Calculated properties

Si(001)–HfO2 interface, O atom (bonded to 1 B at 1.36 Å and 1 Si at 1.70 Å with an angle of 135°; bonded to the added B; 0.2 Å into the Si from the interface) at a Si dangling bond (backed by two Si and one O) with B in place of the Si (charge 0; 0.9 Å into the Si from the interface) in a stack; r2SCAN ΔSCF on HSE06 geometries (remark: atoms' shifts narrowly missed their lab check; one small model of the interface; includes this model's interface dipole); O 1s XPS peak shift toward higher binding energy from the average position inside the amorphous HfO2 before the defect is introduced 1.40 eV
In-Ga-Zn oxide (amorphous, 3:2:1 metal atomic ratio), O atom (neighbours Ga at 1.88 Å (which has 4 O), Ga at 1.88 Å (4 O), Ga at 2.05 Å (5 O)), pristine, quenched model 3; r2SCAN ΔSCF (remark: not checked against measurements; a learned potential made the glass); ΔE_B(O 1s) with respect to the pristine-film O average 0.40 eV
a-InZnO (In:Zn = 1:2), O atom (neighbours Zn at 1.96 Å (which has 4 O), In at 2.06 Å (5 O), Zn at 2.20 Å (4 O), In at 2.38 Å (6 O); 2.43 Å from the defect) at interstitial H (charge -1; as H on metal; nearest metals Zn at 1.7 Å, Zn at 2.0 Å, In at 2.0 Å, In at 2.8 Å and Zn at 3.3 Å); r2SCAN ΔSCF (remark: not checked against measurements; a learned potential made the glass; it may ionize in a larger cell; usually not the lowest form at this charge; without the cell's charged background, about 0.2 eV higher per unit of positive charge); ΔE_B(O 1s) with respect to the pristine-film O average -0.13 eV
a-HfO2/a-InGa3Zn2O8 stack, O atom (bonded to 1 Ga at 1.90 Å, 1 Zn at 1.99 Å and 1 Hf at 2.03 Å; 3.1 Å from the defect's centre; 0.2 Å into the amorphous InGa3Zn2O8 from the interface) at a Ga vacancy with added 3 H (charge 0; 2.5 Å into the amorphous InGa3Zn2O8 from the interface) in a stack; r2SCAN ΔSCF on HSE06 geometries (remark: atoms' shifts narrowly missed their lab check; one small model of the interface); defect-induced shift in the O 1s binding energy of the same atom 0.07 eV
a-InZnO (In:Zn = 5:1), O atom (neighbours Zn at 1.96 Å (which has 4 O), In at 2.11 Å (5 O), In at 2.19 Å (6 O), In at 2.22 Å (6 O)), pristine, quenched model 3; r2SCAN ΔSCF (remark: not checked against measurements; a learned potential made the glass); ΔE_B(O 1s) with respect to the pristine-film O average 0.08 eV
MgO, B_Mg-Ga_Mg complex, charge +2, atom: O with 1 B at 1.41 Å and 4 Mg at 2.18 to 2.24 Å, 1.4 Å from the defect; PBEsol ΔSCF on r2SCAN geometries (remark: such values missed their lab check); O 1s core-level binding energy shift from the defect-free crystal 2.53 eV
hydroxylated m-HfO2(001) slab with 7.6 bridge-bonded OH per nm² of surface, O atom (in C5HF6O2; bonded to C, and to Hf of the surface) of reacted hexafluoroacetylacetone (enol) (split into C5HF6O2 (on Hf) and H (on O)), adsorbed at an areal density of 0.95/nm²; r2SCAN ΔSCF on r2SCAN+rVV10 geometries (remark: not checked against measurements; other products may be lower); shift in O 1s binding energy from O bonded to C in gaseous Hhfac -1.87 eV; initial-state part of the O 1s shift (relative to O bonded to C in gaseous Hhfac) -0.59 eV; O 1s final-state (relaxation) shift relative to O bonded to C in gas-phase hfacH -1.28 eV
4H-SiC (P63mc), Si on C's site next to interstitial O, 4H polytype, charge 0, on the C site with 4 Si at 1.89 Å, atom: O with 2 Si at 1.59 to 1.61 Å, part of the defect; HSE06 ΔSCF on r2SCAN geometries (remark: such values missed their lab check); O 1s core-level binding energy shift relative to substitutional O on the C site in charge state +2 -3.29 eV
a-InZnO (In:Zn = 1:5), O atom (neighbours Zn at 1.90 Å (which has 4 O), Zn at 1.96 Å (4 O), Zn at 1.98 Å (3 O), Zn at 2.01 Å (4 O); H at 2.27 Å; 2.27 Å from the defect) at interstitial H (charge -1; as H on metal; nearest metals Zn at 1.6 Å, Zn at 1.7 Å, Zn at 2.4 Å, Zn at 2.5 Å and In at 3.1 Å); LAK ΔSCF on r2SCAN geometries (remark: not checked against measurements; a learned potential made the glass; usually not the lowest form at this charge; without the cell's charged background, about 0.2 eV higher per unit of positive charge); ΔE_B(O 1s) with respect to the pristine-film O average 0.11 eV
HfO2/SiO2/Si(001), O atom (bonded to 3 Hf at 2.04 to 2.18 Å; 2.2 Å from the defect's centre; 2.9 Å into the amorphous HfO2 from the SiO2/HfO2 interface nearest the channel's upper face) at an O vacancy (charge +2; 1.1 Å into the amorphous HfO2 from the SiO2/HfO2 interface nearest the channel's upper face) in a stack; r2SCAN ΔSCF on HSE06 geometries (remark: atoms' shifts narrowly missed their lab check; one small model of the interface; includes a wider rearrangement of the stack; a final state kept from drawing electrons into an empty level; includes this model's interface dipole); ΔBE of O 1s (reference: mean line inside the a-SiO2 on top of the channel, defect absent) -0.88 eV
In-Ga-Zn oxide (amorphous, 2:1:3 metal atomic ratio), O atom (neighbours Zn at 1.91 Å (which has 4 O), Ga at 1.91 Å (4 O), Zn at 1.96 Å (4 O), In at 2.26 Å (6 O); 2.78 Å from the defect) at an O vacancy (charge 0; the missing O was bonded to 2 In and 1 Zn; nearest metals In at 2.0 Å, Zn at 2.3 Å, In at 2.6 Å, Zn at 2.6 Å and In at 3.0 Å); HSE06 ΔSCF on r2SCAN geometries (remark: not checked against measurements; a learned potential made the glass; it may ionize in a larger cell); ΔE_B(O 1s) with respect to the pristine-film O average 0.60 eV
bare cubic TaN(100), distorted, O atom (bonded to C, and to Ta of the surface; one of 4 alike) of intact adsorbed dicobalt hexacarbonyl tert-butylacetylene, coverage 0.65 per nm²; r2SCAN ΔSCF on r2SCAN+rVV10 geometries (remark: not checked against measurements; the thin slab distorts; the surface is metastable, as it has a lower form; a lower magnetic state wasn't used; partly dissociated, with a bond stretched by over 18%; the slab is probably too thin, so it may be 0.4 eV off); ΔE_B(O 1s) + Φ(adsorbate-free surface), relative to gaseous Co2(CO)6(HC≡CtBu), O bonded to C -4.20 eV; initial-state part of the O 1s shift (relative to O bonded to C in gaseous CCTBA, after adding the adsorbate-free surface's work function) -1.82 eV; final-state (screening) part of the O 1s shift (relative to O bonded to C in gaseous CCTBA, after adding the adsorbate-free surface's work function) -2.38 eV
amorphous In-Ga-Zn oxide (In:Ga:Zn = 4:1:1), O atom (neighbours In at 2.10 Å (which has 5 O), In at 2.15 Å (5 O), In at 2.18 Å (4 O); 2.34 Å from the defect) at an O vacancy with one H 3.6 Å away (charge -1; as H on metal; the missing O was bonded to 2 In, 1 Ga and 1 Zn; the metals nearest to the vacant site are Zn at 1.8 Å, In at 1.8 Å, Zn at 2.5 Å, In at 2.7 Å and In at 3.5 Å); LAK ΔSCF on r2SCAN geometries (remark: not checked against measurements; a learned potential made the glass; it may ionize in a larger cell; metals trap two of the electrons, and in HSE06 such forms are almost never as stable as charge +1; without the cell's charged background, about 0.2 eV higher per unit of positive charge); ΔE_B(O 1s) with respect to the pristine-film O average -0.99 eV
SiO2 on Si0.75Ge0.25(110) strained to Si, O atom (bonded to 1 P at 1.61 Å and 1 Si at 1.63 Å with an angle of 152°; bonded to the added P; 1.8 Å into the amorphous SiO2 from the interface) at a Si dangling bond (backed by two O and one Si) with P in place of the Si (charge 0; 1.5 Å into the amorphous SiO2 from the interface) in a stack; HSE06 ΔSCF (remark: atoms' shifts narrowly missed their lab check; one small model of the interface); O 1s XPS peak shift toward higher binding energy from the average position inside the amorphous SiO2 before the defect is introduced -0.59 eV
atomistic model 2 of SiO2 on the (111) surface of silicon, O atom (bonded to 2 Si at 1.60 to 1.62 Å with an angle of 159°; 3.9 Å from the defect's centre; 1.9 Å into the amorphous SiO2 from the interface) at a Si dangling bond (backed by three Si, a centre of the Pb family) (charge -1; 0.6 Å into the Si from the interface) in a stack; PBEsol ΔSCF on HSE06 geometries (remark: atoms' shifts narrowly missed their lab check; one small model of the interface); O 1s XPS peak shift toward higher binding energy from the average position inside the amorphous SiO2 before the defect is introduced -0.90 eV; ΔE_init(O 1s) relative to the mean binding energy inside defect-free a-SiO2 -0.37 eV; final-state term in ΔE_B(O 1s), taking the interior mean of the defect-free amorphous SiO2 as zero -0.53 eV
monoclinic ZrO2 (P21/c), Ga on Zr's site next to Hf on Zr's site, charge -1, atom: O with 1 Zr at 2.02 Å, 1 Hf at 2.04 Å and 1 Ga at 2.05 Å, 2.0 Å from the defect; PBEsol ΔSCF on r2SCAN geometries (remark: such values missed their lab check); O 1s binding energy shift with respect to the corresponding site in the pristine bulk -0.31 eV; O 1s core-level shift with respect to the site-averaged pristine bulk value -0.54 eV
In-Ga-Zn oxide (amorphous, 10:1:1 metal atomic ratio), O atom (of a hydroxyl; neighbours In at 2.20 Å (which has 4 O), Zn at 2.30 Å (5 O), In at 2.37 Å (6 O); H at 0.976 Å; 0.98 Å from the defect) at interstitial H (charge -1; as a hydroxyl; nearest metals Ga at 2.7 Å, Zn at 2.7 Å, In at 2.8 Å, In at 3.0 Å and In at 3.2 Å); LAK ΔSCF on r2SCAN geometries (remark: a learned potential made the glass; it may ionize in a larger cell; metals trap two of the electrons, and in HSE06 such forms are almost never as stable as charge +1; includes a lasting rearrangement of the glass; without the cell's charged background, about 0.2 eV higher per unit of positive charge); ΔE_B(O 1s) with respect to the pristine-film O average 1.05 eV
(0001) face of beta-Si3N4 bearing 6.0 NH2 and 6.0 NH species per square nanometre, O atom (in C4FeO4; bonded to C; one of 4 alike) of the adsorbed product of the step Fe(CO)5 → Fe(CO)4* + CO, adsorbed at an areal density of 0.67/nm²; PBEsol ΔSCF on r2SCAN+rVV10 geometries (remark: not checked against measurements; the product may have lower forms; less sure, as electrons probably drifted into a level that the hole pulls down); E_B(O 1s) minus mean E_B of the 5 O bonded to C in gaseous Fe(CO)5 -3.03 eV
monoclinic HfO2(001) on amorphous SiO2, O atom (bonded to 1 Al at 1.90 Å and 2 Hf at 2.15 to 2.19 Å; bonded to the added Al; 1.8 Å into the monoclinic HfO2 from the interface) at an O vacancy with 2 Al in place of 2 Hf beside it (charge -2; 1.3 Å into the monoclinic HfO2 from the interface) in a stack; r2SCAN ΔSCF on HSE06 geometries (remark: atoms' shifts narrowly missed their lab check; one small model of the interface; includes a wider rearrangement of the stack); defect-induced shift in the O 1s binding energy of the same atom -0.51 eV
(101)-oriented α-cristobalite SiO2 with a single-silanol surface concentration of 4.9 × 10¹⁴ cm⁻², O atom (in C4H10BO2; bonded to B and C; one of 2 alike) of the adsorbed product of the step O-H* + B(OEt)3 → O-B(OEt)2* + EtOH, adsorbed at an areal density of 0.61/nm²; HSE06 ΔSCF on r2SCAN+rVV10 geometries (remark: not checked against measurements; the product may have lower forms); core-level O 1s binding-energy shift (relative to O bonded to B and C in gaseous B(OEt)3) 0.10 eV
a-HfO2/a-In2O3 stack, O atom (bonded to 1 S at 1.51 Å and 2 Hf at 2.27 to 2.35 Å; bonded to the added S; 1.5 Å into the amorphous HfO2 from the interface) at an O vacancy with added S (charge +6; 2.2 Å into the amorphous HfO2 from the interface) in a stack; HSE06 ΔSCF (remark: atoms' shifts narrowly missed their lab check; one small model of the interface; includes a wider rearrangement of the stack); defect-induced shift in the O 1s binding energy of the same atom 3.95 eV
a-Al2O3/a-InGaZnO4 stack, O atom (bonded to 3 Al at 1.77 to 1.98 Å; 2.1 Å from the defect's centre; 4.7 Å into the amorphous Al2O3 from the interface) at an O vacancy (charge +2; 4.3 Å into the amorphous Al2O3 from the interface) in a stack; PBEsol ΔSCF on HSE06 geometries (remark: atoms' shifts narrowly missed their lab check; one small model of the interface; includes a wider rearrangement of the stack); O 1s XPS peak shift toward higher binding energy from the average position inside the amorphous Al2O3 before the defect is introduced 0.34 eV; ΔE_init(O 1s) relative to the mean binding energy inside defect-free a-Al2O3 0.45 eV; final-state term in ΔE_B(O 1s), taking the interior mean of the defect-free amorphous Al2O3 as zero -0.11 eV
amorphous InGaZnO4, O atom (neighbours Ga at 1.85 Å (which has 4 O), Zn at 1.91 Å (4 O), In at 2.16 Å (5 O); 1.68 Å from the defect) at an O vacancy (charge +2; the missing O was bonded to 1 In, 1 Ga and 2 Zn; nearest metals Zn at 1.9 Å, Ga at 2.0 Å, Zn at 2.4 Å, In at 2.5 Å and Ga at 3.2 Å); LAK ΔSCF on r2SCAN geometries (remark: not checked against measurements; a learned potential made the glass; without the cell's charged background, about 0.2 eV higher per unit of positive charge); ΔE_B(O 1s) with respect to the pristine-film O average 0.23 eV
TiN(001)/a-SiO2/TiN(001) stack with 1.7 extra O atoms per nm², O atom (bonded to 1 Si at 1.59 Å and 1 Ti at 1.88 Å with an angle of 148°; 3.2 Å from the defect's centre; 2.1 Å into the amorphous SiO2 from the electrode's outer plane) at O on N's site (in the electrode's outer plane) in a stack; r2SCAN ΔSCF (remark: atoms' shifts narrowly missed their lab check; one small model of the interface); defect-induced shift in the O 1s binding energy of the same atom 0.07 eV